IrZn$_2$Si (iridium zinc silicide) (space group P6$_3$/mmc)
functional: r2SCAN
resistivity × MFP, worst axis: 65.1 ×10⁻¹⁶ Ω m²

Sc$_3$ZrAu$_4$ intermetallic (space group R$\bar{3}$m)
functional: r2SCAN
resistivity × MFP, worst axis: 12.3 ×10⁻¹⁶ Ω m²

Ca$_2$Au$_5$Ge$_2$ (calcium gold germanide) (space group P4/mmm)
functional: r2SCAN
resistivity × MFP, worst axis: 17.8 ×10⁻¹⁶ Ω m²

VMo$_3$Cr$_4$ intermetallic (space group Pmmm)
functional: r2SCAN
resistivity × MFP, worst axis: 11.4 ×10⁻¹⁶ Ω m²
spin polarization of the current: -19 %

NiIr$_2$Zn$_8$ intermetallic (space group Immm)
functional: r2SCAN
resistivity × MFP, worst axis: 32.4 ×10⁻¹⁶ Ω m²

Sc2Fe5ZnB2 (space group P4/mbm)
functional: r2SCAN
resistivity × MFP, worst axis: 28.8 ×10⁻¹⁶ Ω m²
spin polarization of the current: 43 %

FeNiPd intermetallic (space group C2/m)
functional: r2SCAN
resistivity × MFP, worst axis: 13.1 ×10⁻¹⁶ Ω m²
spin polarization of the current: 63 %

Sc$_6$Ga$_5$Al intermetallic (space group Immm)
functional: r2SCAN
resistivity × MFP, worst axis: 22.9 ×10⁻¹⁶ Ω m²

Ba$_2$SrTaO$_6$ (barium strontium tantalum oxide) (space group P2$_1$/c)
functional: r2SCAN
resistivity × MFP, worst axis: 155 ×10⁻¹⁶ Ω m²
spin polarization of the current: -100 %

YRuCuGe2 (space group I-4m2)
functional: r2SCAN
resistivity × MFP, worst axis: 19.8 ×10⁻¹⁶ Ω m²

TaVS (space group P21/c)
functional: r2SCAN
resistivity × MFP, worst axis: 19.7 ×10⁻¹⁶ Ω m²

Y$_{10}$OsAl$_3$ intermetallic (space group P6$_3$/mmc)
functional: r2SCAN
resistivity × MFP, worst axis: 50.1 ×10⁻¹⁶ Ω m²

Sc$_2$ZrPtO (scandium zirconium platinum oxide) (space group P4/mmm)
functional: r2SCAN
resistivity × MFP, worst axis: 16.1 ×10⁻¹⁶ Ω m²

Tl$_3$Ce$_3$TiS$_8$ (thallium cerium titanium sulfide) (space group R$\bar{3}$m)
functional: r2SCAN+rVV10
resistivity × MFP, worst axis: 639 ×10⁻¹⁶ Ω m²
spin polarization of the current: 95 %

NiPt$_6$Ag intermetallic (space group P4/mmm)
functional: r2SCAN
resistivity × MFP, worst axis: 9.89 ×10⁻¹⁶ Ω m²

Mg$_5$Pd$_6$As (magnesium palladium arsenide) (space group Cmmm)
functional: r2SCAN
resistivity × MFP, worst axis: 14.4 ×10⁻¹⁶ Ω m²

Ba$_4$Ge$_2$Bi$_5$ (space group P2/m)
functional: r2SCAN+rVV10
resistivity × MFP, worst axis: 44.5 ×10⁻¹⁶ Ω m²

MnTi$_3$Te$_6$ (manganese titanium telluride) (space group R$\bar{3}$)
functional: r2SCAN
resistivity × MFP, worst axis: 252 ×10⁻¹⁶ Ω m²
spin polarization of the current: -40 %

Sc$_2$NiPt intermetallic (space group P4/mmm)
functional: r2SCAN
resistivity × MFP, worst axis: 8.15 ×10⁻¹⁶ Ω m²

La$_2$YCo intermetallic (space group Pnma)
functional: r2SCAN
resistivity × MFP, worst axis: 41.2 ×10⁻¹⁶ Ω m²

Hf$_2$Nb$_4$C$_3$P$_3$ (space group C2/c)
functional: r2SCAN
resistivity × MFP, worst axis: 27.2 ×10⁻¹⁶ Ω m²

Pu$_2$TcIn intermetallic (space group P4/mmm)
functional: r2SCAN
resistivity × MFP, worst axis: 65.2 ×10⁻¹⁶ Ω m²

Pr$_9$Ga$_4$ intermetallic (space group I4/m)
functional: r2SCAN
resistivity × MFP, worst axis: 42.8 ×10⁻¹⁶ Ω m²

V$_4$Ga$_3$Al$_2$ intermetallic (space group C2/m)
functional: r2SCAN
resistivity × MFP, worst axis: 92.6 ×10⁻¹⁶ Ω m²

CrFe$_2$Ir$_3$ intermetallic (space group Cmmm)
functional: r2SCAN
resistivity × MFP, worst axis: 25.6 ×10⁻¹⁶ Ω m²

Co$_2$HfGa intermetallic (space group P4/mmm)
functional: r2SCAN
resistivity × MFP, worst axis: 21.8 ×10⁻¹⁶ Ω m²
spin polarization of the current: 87 %

ScRh6Sn4 (space group P-6m2)
functional: r2SCAN
resistivity × MFP, worst axis: 24.3 ×10⁻¹⁶ Ω m²

La$_4$IrSn intermetallic (space group P2$_1$/m)
functional: r2SCAN
resistivity × MFP, worst axis: 54.2 ×10⁻¹⁶ Ω m²

Au$_{13}$Ga$_2$ intermetallic (space group P$\bar{1}$)
functional: r2SCAN
resistivity × MFP, worst axis: 18.8 ×10⁻¹⁶ Ω m²

Hf$_2$MoSb (hafnium molybdenum antimonide) (space group P4/mmm)
functional: r2SCAN
resistivity × MFP, worst axis: 16.9 ×10⁻¹⁶ Ω m²
spin polarization of the current: 1 %

UScTc$_2$ intermetallic (space group P4/mmm)
functional: r2SCAN
resistivity × MFP, worst axis: 11.7 ×10⁻¹⁶ Ω m²
spin polarization of the current: -6 %

Zn$_4$In$_2$Ga$_5$ intermetallic (space group P$\bar{1}$)
functional: r2SCAN
resistivity × MFP, worst axis: 14.9 ×10⁻¹⁶ Ω m²